Computed values

Compound, Space group, System, Theory, Remark, top zone-centre optical mode [1/cm]
tetragonal YCu4Zn2, I4/mmm, -, DFT-PBEsol, without LO-TO splitting, 278
trigonal Pd2In3, P-3m1, -, DFT-PBEsol, "doubtful: the k-mesh, or the interpolation on it, may be too coarse; without LO-TO splitting", 179
Ga3B4P7, I-4m2, -2% biaxial strain in the (100) plane, MACE-MPA-0 (machine-learned potential), without LO-TO splitting, 526
CdZn3SeTe3, Amm2, -, DFT (LDA), without LO-TO splitting, 207
tetragonal Ti2Si, I4/mcm, -, hybrid DFT (HSE06), without LO-TO splitting, 465
tetragonal ordered Cs0.5Rb0.5NaSe, P4mm, -, DFT-PBEsol, without LO-TO splitting, 193
tetragonal ordered In0.25Al0.75Sb, P-4m2, -, PET-OMAD-S (machine-learned potential), without LO-TO splitting, 331
orthorhombic Y2CuAgSn, Amm2, -, hybrid DFT (HSE06), without LO-TO splitting, 182